Simulation summary

r2SCAN+rVV10 predicts that ZrO$_{2}$ (polar orthorhombic, No. 29) doped with Ta on 3.12% of cation sites and N on 1.56% of anion sites (mechanically free, single SQS configuration Zr$_{31}$TaO$_{63}$N, uniform polarization flip, spacer layers turn polar and polar layers turn into spacers) (remark: not checked against measurements; the band's highest image may be no saddle; another path to the same state is lower) has a switching barrier of 102.6 meV per formula unit.
r²SCAN predicts that vacancy-assisted Pd migration in cubic AlRu in Pm$\bar{3}$m, No. 221 (Ru-site substitutional–vacancy pair, vacancy also on the Ru site) (remark: this method missed its lab check) has an activation energy of diffusion at a fixed vacancy concentration of 2.14 eV.
r2SCAN on HSE06 geometries gives Nb on Si's site in α-quartz SiO2 in P3221 (charge -1, spin 1, about C2 symmetry, nucleus: Si with 4 O at 1.58 to 1.63 Å, 3.17 Å from the atom with the most spin, mean of 2 alike) a net spin on the atom (in its Voronoi cell) of 0.003 electrons.
r²SCAN gives interstitial O in a stack of orthorhombic Hf0.5Zr0.5O2 between W(001) electrodes with 6.0 more O per nm² (at an areal concentration of 7.5 × 10¹³ cm⁻² in the electrode's outer atomic plane at interface 2) (remark: one site in one model; includes a wider rearrangement of the stack; only its sign was checked against measurements) a shift of the electron barrier (positive if the effective work function rises) of -0.06 eV.
RPBE-D3(0) on r2SCAN+rVV10 geometries predicts that a single O$_{2}$ molecule on a suspended graphene membrane with a nanopore left by one missing six-membered ring and 6 oxygen atoms replacing the rim carbons (in its well within the opening) has a net spin moment of 2 μB.
HSE06 on r2SCAN geometries gives an O atom (of a hydroxyl; neighbours Ga at 1.85 Å (which has 4 O), In at 2.11 Å (5 O); H at 1.020 Å; 1.02 Å from the defect) at interstitial H (charge +1; as a hydroxyl; nearest metals In at 2.4 Å, Ga at 2.5 Å, Ga at 2.6 Å, Ga at 2.8 Å and Ga at 3.0 Å) in amorphous oxide with a metal composition of In:Ga:Zn = 1:4:1 (remark: such values missed their lab check; a learned potential made the glass) a quadrupole coupling C_Q of ¹⁷O of 5.67 MHz and a field-gradient asymmetry η of 0.51.
r2SCAN on r2SCAN+rVV10 geometries gives a C atom (bonded to 3 H and Pt; 6.3 Å above the adsorbate-free surface's top heavy atom) of intact adsorbed Pt(MeCp)Me3 on uncovered (111) face of CoSi$_{2}$ with a terminal silicon–cobalt–silicon trilayer (θ = 0.91 nm⁻²) (remark: a charge-transfer final state, so the main line may lie higher) a Bader charge of C (with the core hole, counting its charge) of -1.05 e and an adsorbate's gain of Bader electrons with the core hole (which overstates the charge transfer) of 0.79.
CCSD(T)//ωB97X-D3(BJ) predicts that the MoCl$_{4}$ + SiCl$_{4}$ abstraction channel of the gas-phase MoCl$_{5}$ + SiCl$_{3}$ reaction (remark: the same calculation in ωB97M-V missed its lab check on transition metals' reaction enthalpies) has a reaction enthalpy at 298 K of -280.3 kJ/mol.
rev-vdW-DF2 gives TaF$_{4}$* + NH$_{2}$* formation from Ta(NH$_{2}$)F$_{4}$* on the (10$\bar{1}$1) plane of ε-TaN with a terminating N layer (remark: this method puts whole depositions too far uphill) a reaction energy (each species adsorbed separately) of -0.71 eV.
DLPNO-CCSD(T)/CBS//B3LYP-D4 plus ωB97M-V/SMD solvation predicts that the aqueous cleavage of the Si-Si bond of Si(OSiH3)(SiH3)(OH)-SiH3 (a cluster model of silicon with oxygen) by F⁻ (explicit solvation by 3 further H2O, 1 mol dm⁻³ etchant, by an associative mechanism) (remark: this method missed its lab check) has a Gibbs energy barrier at 25 °C (largest rise from the reactants or any minimum reached first) of 55.1 kJ/mol and a log10 of the Eyring rate per bond in s⁻¹ (25 °C, 1 mol/L of etchant) of 3.1.
r2SCAN+rVV10 predicts that tetragonal P42/nmc ZrO$_{2}$ co-doped with La on 12.5% of cation sites and F on 6.25% of anion sites (zero stress, one Zr$_{28}$La$_{4}$O$_{60}$F$_{4}$ special quasirandom structure (SQS)) (remark: the tetragonal cell is distorted, and is tetragonal only on average) has a mean Born effective charge of La of 4.24 e, a mean Born effective charge of Zr of 5.37 e, a mean Born effective charge of F of -1.58 e and a mean Born effective charge of O of -2.68 e.
ωB97M-V/C-PCM//B3LYP-D4 with no outer waters gives the displacement of 2 H$_{2}$O from aqueous [In(H$_{2}$O)$_{6}$]³⁺ by one C$_{5}$H$_{7}$O$_{2}$⁻ anion to form [In(C$_{5}$H$_{7}$O$_{2}$)(H$_{2}$O)$_{4}$]²⁺ (ligand, in any protonation state: acetylacetonate) (remark: the same calculation in ωB97M-V/SMD missed its lab check; a structure keeps a stray imaginary mode) a log10 of the binding constant at 25 °C of 29.8.
r2SCAN+rVV10 gives the reaction Si-N + HF → Si-F + H-N of one molecule with one Si-N bond in non-crystalline Si$_{2}$N$_{2}$O (at one 1.73 Å bond picked for a low transition state, with the attacked Si bonded to 3 O and 1 N, and the leaving N to 3 Si at angles of 116° and 123° to the bond, in the product) (remark: a learned potential made the glass; the attacked bond doesn't fully break) a distance from the attacked Si to the leaving N of 1.93 Å, a distance from the attacked Si to the molecule's F of 1.70 Å, a distance from the molecule's F to the transferred H of 2.06 Å and a distance from the leaving N to the transferred H of 1.03 Å.
scalar-relativistic CCSD(T) predicts that a two-atom system of uncharged Ga and Bi in free space (state: lowest found, energy reference: free atoms) (remark: not checked against measurements) has an interaction energy (0.8 Å apart) of 571.9 eV, an interaction energy (0.9 Å apart) of 350.2 eV and an interaction energy (1 Å apart) of 215.7 eV.
RPBE predicts that the •Si≡C3 defect near the SiO$_{2}$/4H-SiC(1$\bar{1}$00) interface (0.2 Å into the 4H-SiC from interface 1, total charge 0, reaction: Si• + H2 → Si-H + H) (remark: one path at one site in one model; a doubtful saddle; no saddle lies above both ends; the same calculation in HSE06 missed its lab check) has a forward barrier of 1.17 eV.
r2SCAN+rVV10 predicts that pseudomorphic Ru on bare TiC(100) (2 monolayers) has a work function of 4.69 eV, a shortest distance from the first layer to substrate C of 2.01 Å, a Bader charge per atom of the first layer of 0.00 e, a magnitude of the top layer's Hirshfeld spin moment per atom of 1.33 μB and a top layer's d-band centre relative to the Fermi level of -1.45 eV.
ωB97M-V//PBE0-D3(BJ) gives the gas-phase reaction Ir(acac)3 + HF → IrF(acac)2 + Hacac (acac: acetylacetonato) (remark: not checked against measurements) a reaction enthalpy at 298 K of 176.6 kJ/mol, a Gibbs energy of reaction at 298 K and 1 bar of 149 kJ/mol, a Gibbs energy of reaction at 500 K and 1 bar of 129 kJ/mol and a Gibbs energy of reaction at 700 K and 1 bar of 110 kJ/mol.
GGA-PBEsol gives wurtzite GaN with Zn on 4.17% of the cation sites and O on 4.17% of the anion sites (cell relaxed to zero stress, single Ga$_{46}$Zn$_{2}$N$_{46}$O$_{2}$ SQS, lowest-energy polarization inversion path found with no imposed uniformity, 48 f.u.) (remark: not checked against measurements) a switching barrier of 110.3 meV per formula unit.
RPBE on rev-vdW-DF2 geometries predicts that K single atom on defective free-standing 1H-TaS$_{2}$ monolayer with one missing Ta atom (remark: the same calculation in r2SCAN+rVV10 missed its lab check) has a binding energy (at its deepest site, against the free atom, positive if bound) of 3.18 eV, an energy relative to the free atom (at the transition state for passing through) of -0.58 eV, an energy relative to an adatom on the pristine sheet (at its deepest site) of -0.18 eV and an energy relative to an adatom on the pristine sheet (at the transition state for passing through) of 2.42 eV.
B2GP-PLYP-D3(BJ)//ωB97X-D3(BJ) predicts that electron-impact ion-pair formation from gas-phase Co(SiH$_{3}$)(CO)$_{2}$ producing Co(SiH$_{3}$)(CO)⁻ and CO⁺ (remark: not checked against measurements; a ground state's spin is unsure) has a thermochemical threshold energy at 0 K of 14.08 eV.
ωB97X-D3(BJ) gives gaseous ZrCpF⁺ (doublet, cation of: (cyclopentadienyl)fluorozirconium) a shortest Zr-C distance (center to ligand) of 2.378 Å, a longest Zr-C distance (center to ligand) of 2.473 Å, a Zr-F distance of 1.900 Å and a Cp-Zr-F angle of 176 degrees.
TASK gives an O vacancy near the interface of Al2O3 on Al0.25Ga0.75N(0001) (4.7 Å into the amorphous Al2O3 from interface 2, the N face, (000-1), of Al0.25Ga0.75N against Al2O3, at a site bonded to 3 Al) (remark: one site in one model; the same calculation in HSE06 missed its lab check) a transition level above valence band of Al0.25Ga0.75N (+1/0) of 2.70 eV.
PBE0-D3(BJ)//ωB97X-D3(BJ) gives gaseous CF2=CH⁺ (triplet, cation of: 2,2-difluorovinyl radical) (remark: a ground state's spin is unsure) an electronic energy of the singlet relative to the triplet of 0.22 eV.
r²SCAN predicts that a Hf vacancy defect (Vac$_\text{Hf}$) in o-HfO$_{2}$ in Pca2$_{1}$, No. 29 (total magnetic moment 1 μB for q = -3 and 0 μB for q = -4, metastable configuration at q = -4) (remark: one charge is never the lowest (negative U); such barriers missed their lab check, and real ones can be far lower) has a classical capture barrier from the configuration-coordinate curves (electron capture at charge -3) of 0.85 eV, a Marcus capture barrier (electron capture at charge -3) of 1.45 eV and a Marcus capture barrier (hole capture at charge -4) of 0.00 eV.